First-principles data

CH3CHCH2(ads) on NiAl(100) with Al termination
functional: detailed balance with unit sticking on optB88-vdW//rev-vdW-DF2
remark: the same calculation in rev-vdW-DF2 missed its lab check on binding energies
log10(k_des/s⁻¹) at 200 °C: -1.0
log10(k_des/s⁻¹) at 300 °C: 2.2
log10(k_des/s⁻¹) at 400 °C: 4.4

AlH2Cl adsorbed on Al/Cu-terminated η2-CuAl(001) (axes b < c < a)
functional: detailed balance with unit sticking on r2SCAN+rVV10//rev-vdW-DF2
remark: the same calculation in rev-vdW-DF2 missed its lab check on binding energies
log10(k_des/s⁻¹) at 200 °C: -7.3
log10(k_des/s⁻¹) at 300 °C: -3.1
log10(k_des/s⁻¹) at 400 °C: -0.2

Al(CH3)I2 adsorbed on Al-terminated D023-ZrAl3(110)
functional: detailed balance with unit sticking on optB88-vdW//rev-vdW-DF2
remark: the same calculation in rev-vdW-DF2 missed its lab check on binding energies; some starts fell apart, so it may be short-lived
log10(k_des/s⁻¹) at 200 °C: -2.4
log10(k_des/s⁻¹) at 300 °C: 1.1
log10(k_des/s⁻¹) at 400 °C: 3.6

Al(N(CH3)2)2(acac) adsorbed on Al/Cu-terminated θ-CuAl2(101), acac: acetylacetonate
functional: detailed balance with unit sticking on rev-vdW-DF2
remark: this method missed its lab check on binding energies
log10(k_des/s⁻¹) at 200 °C: -1.7
log10(k_des/s⁻¹) at 300 °C: 2.1
log10(k_des/s⁻¹) at 400 °C: 4.7

HCHO(ads) on Ni2Al3(10-11) with Al termination
functional: detailed balance with unit sticking on optB88-vdW//rev-vdW-DF2
remark: the same calculation in rev-vdW-DF2 missed its lab check on binding energies
log10(k_des/s⁻¹) at 200 °C: -10.4
log10(k_des/s⁻¹) at 300 °C: -5.6
log10(k_des/s⁻¹) at 400 °C: -2.2

Sc(Me-amd)Cp2 adsorbed on Sc/Si-terminated ScSi(010) (axes c < a < b), Me-amd: N,N'-dimethylacetamidinate
functional: detailed balance with unit sticking on r2SCAN+rVV10//rev-vdW-DF2
remark: the same calculation in rev-vdW-DF2 missed its lab check on binding energies; an adsorbate's ring lies on the surface, and has nearly left its metal; some starts fell apart, so it may be short-lived
log10(k_des/s⁻¹) at 200 °C: -6.3
log10(k_des/s⁻¹) at 300 °C: -1.4
log10(k_des/s⁻¹) at 400 °C: 2.0

POF3/Rh(100)
functional: detailed balance with unit sticking on optB88-vdW//rev-vdW-DF2
remark: the same calculation in rev-vdW-DF2 missed its lab check on binding energies
log10(k_des/s⁻¹) at 200 °C: 8.1
log10(k_des/s⁻¹) at 300 °C: 9.6
log10(k_des/s⁻¹) at 400 °C: 10.6

AlH2Cp adsorbed on Al/Ru-terminated RuAl(110)
functional: detailed balance with unit sticking on RPBE//rev-vdW-DF2
remark: the same calculation in rev-vdW-DF2 missed its lab check on binding energies; an adsorbate's ring lies on the surface, and has nearly left its metal
log10(k_des/s⁻¹) at 200 °C: -10.2
log10(k_des/s⁻¹) at 300 °C: -5.2
log10(k_des/s⁻¹) at 400 °C: -1.6

SiF3N(CH3)2 adsorbed on Ni/Si-terminated NiSi(010) (axes b < a < c)
functional: detailed balance with unit sticking on optB88-vdW//rev-vdW-DF2
remark: the same calculation in rev-vdW-DF2 missed its lab check on binding energies
log10(k_des/s⁻¹) at 200 °C: 11.7
log10(k_des/s⁻¹) at 300 °C: 12.7
log10(k_des/s⁻¹) at 400 °C: 13.4